Q: What does r2SCAN+rVV10 give for Mo_1 on clean InP(110) (remark: functionals disagree on its spin)?
A: The shortest adatom–P bond length at the saddle point of the hop with the lowest activation energy is 2.44 Å, the adatom height at the transition state of the easiest hop, relative to the clean surface's outermost atom is -0.11 Å, the atoms-in-molecules (AIM) charge at the saddle point of the minimum-barrier hop is 0.58 e and the size of the adatom's Hirshfeld spin moment at the activated state of the easiest hop is 3.32 μB.